Calculated properties

Q: What does HSE06 give for the (110) surface of LaNiSb (No. 216) (top layer LaNiSb, then LaNiSb, from the bulk band edges)?
A: The electron affinity χ is 2.77 eV.

Q: What does r²SCAN+rVV10 give for the (10-17) surface of Bi2SnTe4 (R-3m) (ending in Te over Bi2SnTe2, from the bulk band edges)?
A: The electron affinity χ is 4.05 eV.

Task: estimate the r2SCAN result for the (10-10) surface of BiGaTeO6 (No. 149) (top layer BiO2, then Te, from the bulk band edges).
Answer: electron affinity χ 3.06 eV

Q: What does HSE06 give for the (100) surface of Ag2ZnSiO4 (I-4) (ending in O over O and Ag2ZnSi, from the bulk band edges)?
A: The electron affinity χ is 5.42 eV.

Q: What does r²SCAN+rVV10 give for the (11-20) surface of Te2Se (P63mc) (ending in Te2Se over Te2Se, from the bulk band edges)?
A: The electron affinity χ is 4.64 eV.

Q: What does r²SCAN+U give for the (111) surface of Mg5CoO6 (No. 12) (top layer Mg2O2, then MgCoO2, from the bulk band edges)?
A: The electron affinity χ is 1.30 eV.

Task: estimate the r2SCAN result for the (10-14) surface of NASICON-type AgSn2(PO4)3 (top layer O, then O and Sn, from the bulk band edges).
Answer: electron affinity χ 4.32 eV

Q: What does HSE06 give for the (101) surface of Ba2CaWN4 (No. 70) (top layer Ba, then Ca, from the bulk band edges)?
A: The electron affinity χ is -0.48 eV.

Q: What does r2SCAN give for the (10-10) surface of Ba3Si6O12N2 (No. 147) (top layer Si, then O, from the bulk band edges)?
A: The electron affinity χ is 0.85 eV.

Q: What does r2SCAN give for the (110) surface of BeAl2SiN4 (No. 121) (top layer Al2N2, then BeSiN2, from the bulk band edges)?
A: The electron affinity χ is 1.98 eV.

Q: What does HSE06 give for the (11-20) surface of CuPt-type In0.5Ga0.5As (top layer InGaAs2, then InGaAs2, from the bulk band edges)?
A: The electron affinity χ is 4.59 eV.

Q: What does HSE06 give for the (010) surface of Sm(NH2SO3)3·2H2O (No. 2) (top layer 3 H, then NH2O, from the bulk band edges) (remark: 4f levels left out)?
A: The electron affinity χ is 0.56 eV.

Q: What does r²SCAN+rVV10 give for the (011) surface of AgAlTeSe (No. 24) (top layer Ag, then Te, from the bulk band edges)?
A: The electron affinity χ is 3.97 eV.

Task: estimate the r2SCAN result for the (10-14) surface of Ba3Mn2IrO9 (R-3m) (ending in Mn2O2 over 2 O, from the bulk band edges).
Answer: electron affinity χ 4.35 eV

Task: estimate the HSE06 result for the (010) surface of Sn4(C2O4)(PO4)2 (No. 14) (top layer O (out of CO), then Sn, O (out of SnO), O, P, O, Sn (out of SnO), C (out of CO), 4 O, CO, Sn, SnO, O, O, P, P, O, O, SnO, Sn, CO and 4 O, from the bulk band edges).
Answer: electron affinity χ 3.21 eV

Q: What does r²SCAN+U give for the (001) surface of ZnMn2F6 (No. 136) (top layer half a plane of ZnF2, then MnF2, from the bulk band edges)?
A: The electron affinity χ is 2.53 eV.

Q: What does HSE06 give for the (110) surface of NbVO4 (C2/m) (ending in O over O and V, from the bulk band edges)?
A: The electron affinity χ is 3.26 eV.

Task: estimate the r²SCAN+U result for the (11-1) surface of thortveitite-type Mn2P2O7 (C2/m) (ending in half a plane of O over O and Mn, from the bulk band edges).
Answer: electron affinity χ 2.46 eV

Task: estimate the r2SCAN result for the (10-4) surface of In4Sn3O12 (No. 1) (top layer 3 O, then O, from the bulk band edges).
Answer: electron affinity χ 5.53 eV

Task: estimate the r2SCAN result for the (01-12) surface of Ba3(BO3)2 (No. 167) (top layer O, then Ba, from the bulk band edges).
Answer: electron affinity χ -0.16 eV

Q: What does HSE06 give for the (100) surface of Sr3AlN3 (No. 14) (top layer 2 Sr, then N, from the bulk band edges) (remark: The ionisation energy lies outside the usual range, so it may be wrong)?
A: The electron affinity χ is -0.92 eV.

Q: What does HSE06 give for the (11-20) surface of K2MnF6 (P63mc) (ending in 2 F over K2MnF2, from the bulk band edges)?
A: The electron affinity χ is 4.55 eV.

Task: estimate the HSE06 result for the (110) surface of Ag2InGaTe2Se2 (C2) (ending in Se over In, from the bulk band edges).
Answer: electron affinity χ 4.65 eV

Q: What does r2SCAN give for the (10-12) surface of VS (No. 194) (top layer S, then 2 V, from the bulk band edges)?
A: The electron affinity χ is 3.05 eV.

Q: What does r2SCAN give for the (010) surface of LiGaO2 (No. 33) (top layer LiGaO2, then LiGaO2, from the bulk band edges)?
A: The electron affinity χ is 3.22 eV.

Task: estimate the HSE06 result for the (10-10) surface of SnB2O3F2 (No. 157) (top layer half a plane of SnO, then BF, from the bulk band edges).
Answer: electron affinity χ 1.36 eV

Task: estimate the HSE06 result for the (110) surface of CaMgSnO4 (No. 74) (top layer half a plane of Ca, then 2 O, from the bulk band edges).
Answer: electron affinity χ 2.25 eV

Q: What does r2SCAN give for the (10-11) surface of MgZnSnF6 (No. 149) (top layer F, then F and Zn, from the bulk band edges)?
A: The electron affinity χ is 2.81 eV.

Task: estimate the HSE06 result for the (30-1) surface of ordered Hg0.5Zn0.5S (No. 8) (top layer Hg2Zn2S3, then S, from the bulk band edges).
Answer: electron affinity χ 4.89 eV

Q: What does r2SCAN give for the (101) surface of La2AgBiS5 (No. 62) (top layer 2 S, then S, from the bulk band edges)?
A: The electron affinity χ is 4.44 eV.

Task: estimate the r2SCAN result for the (112) surface of AgCuCdSiS4 (I-4) (ending in S over AgCuCdSi, from the bulk band edges).
Answer: electron affinity χ 5.27 eV

Task: estimate the HSE06 result for the (103) surface of stannite Cu2MnSnSe4 (No. 121) (top layer half a plane of Cu, then Se and Sn, from the bulk band edges).
Answer: electron affinity χ 4.76 eV